Simulation summary

r²SCAN+rVV10 predicts that a shorted FeCAP made of (111)-oriented Pca21 Hf0.5Zr0.5O2 and Ru(0001) electrodes (6 cation planes thick, ordered alloy, hcp Ru strained to fit the film, abrupt single-domain model, polarization counted from cubic fluorite, with Nb in place of the metal of the electrode's first plane at its top interface, polarized away from the top interface, at the interface that the polarization points away from) (remark: not checked against measurements) has an interfacial O–Nb contact density (O in the film, Nb in the electrode) of 22.1 per nm², a shortest distance from a film oxygen atom to an electrode niobium atom of 2.18 Å, a ⟨d⟩ of O(film)–Nb(electrode) contacts of 2.31 Å, an interfacial Zr–Nb contact density (Zr in the film, Nb in the electrode) of 17.7 per nm², a shortest distance from a film zirconium atom to an electrode niobium atom of 3.06 Å and a ⟨d⟩ of Zr(film)–Nb(electrode) contacts of 3.45 Å.